With PBE0, we obtain for NaAlAsH (P6₃mc) (pressure: 12 GPa) a lowest zone-centre optic mode frequency (negative when imaginary) of 92.10 cm-1.